With r2SCAN+U+rVV10, we obtain for FeSnSe2O6 (P-1) a V/N of 14.2 Å³ per atom.

Calculations on Hf2S5 (P-1) with r2SCAN+rVV10 yield a V/N of 22.7 Å³ per atom.